## C<sub>5</sub>WZr<sub>4</sub> in R-3m, no. 166, neutral antisite W on the Zr sublattice (W<sub>Zr</sub>) (site 1 of 2), cell size N<sub>atoms</sub> = 30
PBEsol results
mean outward shift of the defect site's first shell of neighbours: -0.090 Å
largest shift of a host atom: 0.140 Å

## D023 zirconium trialuminide, neutral antisite Zr on the Al sublattice (Zr<sub>Al</sub>) (site 1 of 3), cell size N<sub>atoms</sub> = 40
rev-vdW-DF2 results
density of states within about 0.4 eV of the Fermi level: 0.365 states/eV per atom

## moissanite-6H (carborundum), In on the Si site (In<sub>Si</sub>) (site 1 of 3), 1/24 substitution
SCAN results
remark: doubtful: it includes the strain energy of another functional's geometry
substitution energy: 4.4 eV

## Fe<sub>2</sub>Ni<sub>3</sub> in C2/m, no. 12, (100) face, t<sub>film</sub> = 7.1 Å
LDA results
work function: 4.7 eV

## MoS<sub>6</sub>VW in Cm, no. 8, freestanding sheet, 2L
LDA results
density of states within about 0.2 eV of the Fermi level: 0.403 states/eV per atom

## ThSiO4 in I41/amd, La substituting for Th, 1 in 8
PBEsol results
calculated widest gap near the Fermi level: 4.980 eV
calculated gap between filled and empty levels: 0.000 eV

## MgPbS<sub>2</sub> in Pmmn, no. 59, (010) face, t<sub>film</sub> = 14.2 Å
PET-OMAD-S (machine-learned potential) results
surface energy: 0.2 J/m²

## FeV in R-3m, no. 166
PBEsol results
net magnetic moment: 0.4 μB per atom
experimental value: FeV (CuZn type, Pm-3m): saturation moment per atom 0.49 μB (0 K, ordered state)

## As<sub>2</sub>Ga<sub>3</sub>P in P3m1, no. 156, neutral antisite P on the As sublattice (P<sub>As</sub>) (site 1 of 2), biaxially strained by -0.75% in the (0001) plane ({111} in cubic notation), cell of 24 atoms, elemental reference states
MACE-MPA-0 (machine-learned potential) results
formation energy: -0.2 eV

## wurtzite gallium monophosphide, (10-10) face, t<sub>film</sub> = 13.4 Å
r2SCAN results
ionization potential: 5.5 eV
experimental value: GaP (F-43m): ionisation energy 5.86 eV

## PS<sub>5</sub>Se<sub>6</sub>W<sub>6</sub>, freestanding sheet, intermediate pair configuration
PBEsol results
remark: doubtful: the moment doesn't fit the electron count, so bands are partly filled on this k-mesh
calculated widest gap near the Fermi level: 1.256 eV
calculated gap between filled and empty levels: 0.000 eV

## MgCdTe2 in P3m1, (11-20) surface, 4.6 Å film
PBE+D4 results
electron affinity: 3.1 eV

## c-boron nitride, (110) face, t<sub>film</sub> = 7.7 Å
PBE results
remark: doubtful: it includes the strain energy of another functional's geometry
surface energy: 2.8 J/m²

## 1T-TiSe2 in P-3m1
rev-vdW-DF2 results
density of states within about 0.2 eV of the Fermi level: 0.302 states/eV per atom
mean Fermi velocity: 3.809 10⁵ m/s

## Al2AsP in P3m1, (11-20) surface, 5.9 Å film
LAK results
ionization potential: 5.9 eV

## ordered NiGe<sub>0.5</sub>Si<sub>0.5</sub> in P2<sub>1</sub>, no. 4
LDA results
density of states within about 0.2 eV of the Fermi level: 0.342 states/eV per atom

## AlGaHgO<sub>4</sub> in R3m, no. 160, (11-20) face, t<sub>film</sub> = 4.7 Å
PBEsol results
ionization potential: 6.8 eV

## Fe<sub>3</sub>Ni in Cmmm, no. 65, (010) face, t<sub>film</sub> = 5.8 Å
PBEsol results
surface energy: 2.6 J/m²

## Fe3Sn in Fm-3m, neutral Fe vacancy (next to 4 Fe and 4 Sn), 32-atom cell, Sn-rich
PBEsol results
formation energy: 0.2 eV

## GaZr<sub>2</sub> in I4/mcm, no. 140
SCAN results
density of states within about 0.4 eV of the Fermi level: 0.949 states/eV per atom

## GePdPtSi in Pmn2<sub>1</sub>, no. 31, (100) face, t<sub>film</sub> = 5.4 Å
PBEsol results
work function: 4.7 eV

## Ca2N, (11-20) film, about 9 Å thick
PBEsol results
work function: 2.4 eV

## HfVO4 in Cmmm
PBEsol results
volume: 11 Å³ per atom

## Cs2PtI6 in Fm-3m, Te substituting for I, 16.7% Te
r2SCAN results
net spin moment of the cell: 1 μB
largest spin moment on one atom: 0.365 μB

## Ni<sub>2</sub>ScSi<sub>2</sub> in I4/mmm, no. 139, neutral Sc vacancy defect (Vac<sub>Sc</sub>), 25-atom simulation cell, with respect to the elemental phases
PBE results
formation energy: 4.0 eV

## Zr3TiSe8 in Pmm2, sheet, 2 layers
LDA results
remark: doubtful
ionization potential: 5.9 eV

## CoGa<sub>8</sub>Y<sub>2</sub> in P4/mmm, no. 123, neutral native Ga interstitial (Ga<sub>i</sub>), cell size N<sub>atoms</sub> = 33
r2SCAN results
density of states within about 0.4 eV of the Fermi level: 0.346 states/eV per atom

## Ga2TeS, sheet
PBE results
hole mass (harmonic mean over directions): 0.181 m_e

## ordered Ge<sub>0.25</sub>Si<sub>0.75</sub> in Pmc2<sub>1</sub>, no. 26, (010) face, 13.4 Å thick hydrogen-passivated film
r2SCAN results
surface energy relative to the bulk and H2 molecules: 0.222 J/m²

## ordered In<sub>0.5</sub>Ga<sub>0.5</sub>S in R3m, no. 160, freestanding sheet, 2L
HSE06@PBE results
calculated smallest direct gap: 2.307 eV

## CuNi<sub>2</sub>Sn in Ama2, no. 40, (100) face, t<sub>film</sub> = 4.2 Å
PBE results
remark: doubtful
density of states within about 0.2 eV of the Fermi level: 0.632 states/eV per atom

## Li<sub>8</sub>OS<sub>3</sub> in Pm-3m, no. 221
PBE results
density: 1.717 g/cm³
mean distance to the nearest neighbour: 2.262 Å
lattice constant a: 5.454 Å
mean distance from O to its 8 nearest neighbours: 2.211 Å
mean distance from S to its 8 nearest neighbours: 2.416 Å